Simulation summary

| Compound | Theory | Remark | E<sub>m</sub> of the Mg interstitial/interstitialcy along [001] [eV] |
|---|---|---|---|
| GB diffusion of Mg in the Σ5 (310)[001] symmetric tilt GB of fcc Rh | r²SCAN | this method missed its lab check; may depend on the cell's width | 0.86 |